Simulation summary

r2SCAN meta-GGA run on Ga2AlN3 (Imm2, orthorhombic), at 600 K finished: cubic forces at classical thermal displacements percent of harmonic = 19, four phonon percent of heat carrying phonons scattering = 6, tunnelling percent of conductivity = 0.00
r²SCAN+rVV10 run on Rb2PdP2 (Cmcm, orthorhombic), at 300 K finished: cubic forces at classical thermal displacements percent of harmonic = 22, four phonon percent of heat carrying phonons scattering = 16, tunnelling percent of conductivity = 8
r²SCAN+U run on Bi2NiO6 (P42/mnm), at 300 K finished: cubic forces at classical thermal displacements percent of harmonic = 15, four phonon percent of heat carrying phonons scattering = 7, tunnelling percent of conductivity = 3
r2SCAN meta-GGA run on OsSbSe (P21/c, monoclinic), at 300 K finished: cubic forces at classical thermal displacements percent of harmonic = 12, four phonon percent of heat carrying phonons scattering = 2, tunnelling percent of conductivity = 0.00
r2SCAN meta-GGA run on Ba4Ta2WO12 (R3m, rhombohedral), at 600 K finished: cubic forces at classical thermal displacements percent of harmonic = 22, four phonon percent of heat carrying phonons scattering = 14, tunnelling percent of conductivity = 38
r2SCAN meta-GGA run on Rb2Gd4Cu4S9 (C2/m, monoclinic), at 300 K finished: cubic forces at classical thermal displacements percent of harmonic = 21, four phonon percent of heat carrying phonons scattering = 22, tunnelling percent of conductivity = 22
r²SCAN+rVV10 run on Bi2Ge2Te5 (R3m, rhombohedral), at 300 K finished: cubic forces at classical thermal displacements percent of harmonic = 21, four phonon percent of heat carrying phonons scattering = 10, tunnelling percent of conductivity = 6
r²SCAN+U run on Cu2CoO3 (Pmmn, orthorhombic), at 300 K finished: cubic forces at classical thermal displacements percent of harmonic = 21, four phonon percent of heat carrying phonons scattering = 9, tunnelling percent of conductivity = 3
r2SCAN meta-GGA run on CaSc2O4 (Fd-3m, cubic), at 600 K finished: cubic forces at classical thermal displacements percent of harmonic = 21, four phonon percent of heat carrying phonons scattering = 6, tunnelling percent of conductivity = 13
r2SCAN meta-GGA run on Ni4B3 (Pnma), at 600 K finished: cubic forces at classical thermal displacements percent of harmonic = 25, four phonon percent of heat carrying phonons scattering = 11, tunnelling percent of conductivity = 15
r²SCAN+rVV10 run on CrPSe3S (C2/m), at 300 K finished: cubic forces at classical thermal displacements percent of harmonic = 17, four phonon percent of heat carrying phonons scattering = 9, tunnelling percent of conductivity = 2
r2SCAN meta-GGA run on Sr3BiRhO6 (R-3c, rhombohedral), at 300 K finished: cubic forces at classical thermal displacements percent of harmonic = 15, four phonon percent of heat carrying phonons scattering = 4, tunnelling percent of conductivity = 12
r²SCAN+rVV10 run on AgAlGeTe4 (I-4, tetragonal), at 600 K finished: cubic forces at classical thermal displacements percent of harmonic = 28, four phonon percent of heat carrying phonons scattering = 21, tunnelling percent of conductivity = 7
r²SCAN+U run on Mn2Al4Si5O18 (Cccm), at 600 K finished: cubic forces at classical thermal displacements percent of harmonic = 19, four phonon percent of heat carrying phonons scattering = 17, tunnelling percent of conductivity = 35
r²SCAN+U run on CaCoSi2O6 (C2/c), at 600 K finished: cubic forces at classical thermal displacements percent of harmonic = 20, four phonon percent of heat carrying phonons scattering = 14, tunnelling percent of conductivity = 22
r²SCAN+rVV10 run on CsTmSiS4 (P212121, orthorhombic), at 300 K finished: cubic forces at classical thermal displacements percent of harmonic = 17, four phonon percent of heat carrying phonons scattering = 11, tunnelling percent of conductivity = 11
r2SCAN meta-GGA run on D019 Mn3Ga, at 600 K finished: cubic forces at classical thermal displacements percent of harmonic = 24, four phonon percent of heat carrying phonons scattering = 23, tunnelling percent of conductivity = 9
r²SCAN+U run on ordered Cd0.5Zn0.5CoF4 (Cmmm, orthorhombic), at 300 K finished: cubic forces at classical thermal displacements percent of harmonic = 22, four phonon percent of heat carrying phonons scattering = 19, tunnelling percent of conductivity = 13
r2SCAN meta-GGA run on AcHS (P63/mmc, hexagonal), at 300 K finished: cubic forces at classical thermal displacements percent of harmonic = 16, four phonon percent of heat carrying phonons scattering = 7, tunnelling percent of conductivity = 1
r²SCAN+rVV10 run on Si2Te (Cmcm, orthorhombic), at 600 K finished: cubic forces at classical thermal displacements percent of harmonic = 23, four phonon percent of heat carrying phonons scattering = 18, tunnelling percent of conductivity = 1
r²SCAN+rVV10 run on MgAl2Se4 (I-42m, tetragonal), at 600 K finished: cubic forces at classical thermal displacements percent of harmonic = 25, four phonon percent of heat carrying phonons scattering = 16, tunnelling percent of conductivity = 3
r²SCAN+rVV10 run on Cd3Te2Se (Cc, monoclinic), at 300 K finished: cubic forces at classical thermal displacements percent of harmonic = 25, four phonon percent of heat carrying phonons scattering = 29, tunnelling percent of conductivity = 4
r²SCAN+U run on Be3Mn4Si3O12S (P-43n), at 300 K finished: cubic forces at classical thermal displacements percent of harmonic = 15, four phonon percent of heat carrying phonons scattering = 5, tunnelling percent of conductivity = 4
r²SCAN+rVV10 run on ordered In0.5Al0.5As (R3m, rhombohedral), at 300 K finished: cubic forces at classical thermal displacements percent of harmonic = 17, four phonon percent of heat carrying phonons scattering = 13, tunnelling percent of conductivity = 0.00